Simulation summary

Calculations on bis(cyclopentadienyl)nickel adsorbed on bare (0001) face of ruthenium (A = 1.01 nm² per cell) with optB88-vdW//r²SCAN+rVV10 (remark: not checked against measurements; crowded by its periodic images; the adsorbed molecule has a nearly broken bond) yield a molecular adsorption energy (negative if bound) of -3.54 eV.
Calculations on (benzene)(1,3-cyclohexadiene)ruthenium adsorbed on amorphous SiO$_2$ film surface with an areal OH density of 4.1/nm² (A = 1.45 nm² per cell) with r²SCAN+rVV10 (remark: not checked against measurements; one patch of a glass that a learned potential made; the slab has a lower form) yield a molecular adsorption energy (negative if bound) of -1.08 eV.
With optB88-vdW//r²SCAN+rVV10, we obtain for MoCl5 adsorbed on a full inhibitor layer of diethyl disulfide (bound by Et2S2 → 2 C2H5S*; 2.7 per nm²), less one molecule per cell, on bare W(110) (1.48 nm² cell) (remark: not checked against measurements; the inhibitors move aside, over an unknown barrier) a molecular adsorption energy (negative if bound) of -6.15 eV.
With r²SCAN+rVV10, we obtain for tetrakis(dimethylamido)molybdenum adsorbed on a full inhibitor layer of acetic acid (bound by AcOH + NH2* → C2H3O2* + NH3; 4.3 per nm²) on amorphous Si$_3$N$_4$ with 4.3 NH$_2$ and 4.3 NH per 100 Å² of surface (A = 1.16 nm² per cell) (remark: not checked against measurements; one patch of a glass that a learned potential made; the slab has a lower form) a molecular adsorption energy (negative if bound) of -0.70 eV.